Computed values

With DFT (r2SCAN), we obtain for the (010) surface of MgY2HfO6 (P21/c) (8.5 Å film) a γ$_{surf}$ of 1.54 J/m².

With Stillinger-Weber (force field), we obtain for a (001) slab of CdTe (Pnma) (7.7 Å thick) (remark: doubtful: the cells may differ in a second way, such as a distortion that only some of them made, so their differences needn't come from the stated change) a γ$_{surf}$ of 0.18 J/m².

With DFT (LDA), we obtain for a (001) slab of KICl$_{2}$ (C2/c) (17.3 Å thick) (remark: doubtful: it includes the strain energy of another functional's geometry) a γ$_{surf}$ of 0.10 J/m².

Calculations on the (100) surface of BaGa (I4/mmm) (3.7 Å film) with DFT-PBEsol yield a γ$_{surf}$ of 0.71 J/m².

Calculations on the (100) surface of CaFeO3 (Pnma) (10.5 Å film) with mBEEF (remark: doubtful: it includes the strain energy of another functional's geometry) yield a γ$_{surf}$ of 0.79 J/m².

Calculations on a (11$\bar{2}$0) slab of Fe$_{2}$CoNi$_{3}$ (P$\bar{3}$m1) (3.7 Å thick) with HSEsol (remark: doubtful: it includes the strain energy of another functional's geometry) yield a γ$_{surf}$ of 1.99 J/m².

With DFT (r2SCAN), we obtain for a (101) slab of Ti$_{3}$IrRh$_{2}$ (P4/mmm) (8.4 Å thick) a γ$_{surf}$ of 2.30 J/m².

Calculations on the (001) surface of Sc5TiIn6 (Immm) (19.9 Å film) with DFT-PBEsol yield a γ$_{surf}$ of 1.08 J/m².

With r²SCAN+SOC, we obtain for a (11$\bar{2}$0) slab of Y$_{3}$AsS$_{2}$ (P$\bar{3}$m1) (5.9 Å thick) (remark: doubtful: it includes the strain energy of another functional's geometry) a γ$_{surf}$ of 1.24 J/m².

Calculations on a (100) slab of Nb$_{2}$Ir$_{2}$In (P4/mbm) (7.7 Å thick) with DFT (LDA) (remark: doubtful: it includes the strain energy of another functional's geometry) yield a γ$_{surf}$ of 2.53 J/m².

Calculations on a (010) slab of SrBiO$_{2}$Br (P2$_{1}$/m) (4.2 Å thick) with HSE12 (remark: doubtful: it includes the strain energy of another functional's geometry) yield a γ$_{surf}$ of 0.39 J/m².

Calculations on a (100) slab of ordered InP$_{0.6}$As$_{0.4}$ (C2) (18.8 Å thick) with optB88-vdW (remark: doubtful: it includes the strain energy of another functional's geometry) yield a γ$_{surf}$ of 0.84 J/m².

Calculations on the (010) surface of HfTi2N2 (Immm) (8.2 Å film) with BEEF-vdW (remark: doubtful: it includes the strain energy of another functional's geometry) yield a γ$_{surf}$ of 1.82 J/m².

With SevenNet-0 (machine-learned potential), we obtain for a (110) slab of WIr$_{2}$In (P4/mmm) (12.1 Å thick) a γ$_{surf}$ of 1.42 J/m².

Calculations on a (100) slab of Fr$_{2}$MoOCl$_{5}$ (I4mm) (7.3 Å thick) with r²SCAN+D3(BJ)-ATM (remark: doubtful: it includes the strain energy of another functional's geometry) yield a γ$_{surf}$ of 0.15 J/m².

With SevenNet-l3i5 (machine-learned potential), we obtain for a (0001) slab of Ti$_{6}$Al$_{2}$O (P$\bar{3}$m1) (13.9 Å thick) a γ$_{surf}$ of 1.54 J/m².

With DFT (r2SCAN), we obtain for a (100) slab of MgLaCu$_{2}$Al (I$\bar{4}$m2) (8.3 Å thick) a γ$_{surf}$ of 1.14 J/m².

With hybrid DFT (HSE06), we obtain for a (0001) slab of Mg$_{2}$Sc$_{2}$Ag$_{3}$ (R$\bar{3}$m) (21.3 Å thick) (remark: doubtful: it includes the strain energy of another functional's geometry) a γ$_{surf}$ of 0.79 J/m².

Calculations on a (11$\bar{2}$0) slab of Hf$_{10}$Ga$_{6}$N (P$\bar{3}$1m) (7.9 Å thick) with DFT-PBEsol yield a γ$_{surf}$ of 2.16 J/m².

With PET-OMat-S (machine-learned potential), we obtain for a (101) slab of Ti$_{4}$CoBi$_{2}$ (I4/mcm) (8.7 Å thick) a γ$_{surf}$ of 1.43 J/m².

With HSEsol, we obtain for the (10-10) surface of D019 Ti3Sn (P63/mmc) (15.2 Å film) (remark: doubtful: it includes the strain energy of another functional's geometry) a γ$_{surf}$ of 1.88 J/m².

Calculations on the (110) surface of Lu2Ge2O7 (C2/m) (5.4 Å film) with hybrid DFT (HSE06) yield a γ$_{surf}$ of 1.05 J/m².

With DFT (r2SCAN), we obtain for a (100) slab of HfFe$_{4}$Ge$_{2}$ (P4$_{2}$/mnm) (10.4 Å thick) a γ$_{surf}$ of 1.82 J/m².

Calculations on a (010) slab of BaRuCoO$_{5}$ (C2/c) (9.3 Å thick) with PET-OMat-S (machine-learned potential) yield a γ$_{surf}$ of 1.16 J/m².

With WC, we obtain for the (100) surface of SrZnRhSn2 (P4/nmm) (4.6 Å film) (remark: doubtful: it includes the strain energy of another functional's geometry) a γ$_{surf}$ of 0.81 J/m².

Calculations on a (11$\bar{2}$0) slab of PtCuAl (P$\bar{3}$m1) (8.5 Å thick) with MACE-MPA-0 (machine-learned potential) yield a γ$_{surf}$ of 1.17 J/m².

With hybrid DFT (HSE06), we obtain for the (110) surface of Zr8N2O3 (C2/m) (11.0 Å film) (remark: doubtful: it includes the strain energy of another functional's geometry) a γ$_{surf}$ of 2.09 J/m².

With hybrid DFT (HSE06), we obtain for a (001) slab of BaAu$_{2}$SiSe$_{4}$ (I222) (8.2 Å thick) a γ$_{surf}$ of 0.22 J/m².

Calculations on a (110) slab of Ag$_{4}$Zn$_{2}$Ga$_{5}$ (C2/m) (8.7 Å thick) with hybrid DFT (HSE06) (remark: doubtful: it includes the strain energy of another functional's geometry) yield a γ$_{surf}$ of 0.64 J/m².

With rMS-RPBEl, we obtain for a (10$\bar{1}$0) slab of Ta$_{3}$V$_{3}$Rh$_{2}$ (R32) (10.0 Å thick) (remark: doubtful: it includes the strain energy of another functional's geometry) a γ$_{surf}$ of 2.93 J/m².

Calculations on a (100) slab of SrPt$_{2}$CuGa (I$\bar{4}$m2) (6.3 Å thick) with SevenNet-0 (machine-learned potential) yield a γ$_{surf}$ of 0.94 J/m².

Calculations on the (010) surface of InAlTe3 (P21/c) (12.2 Å film) with mBEEF (remark: doubtful: it includes the strain energy of another functional's geometry) yield a γ$_{surf}$ of 0.15 J/m².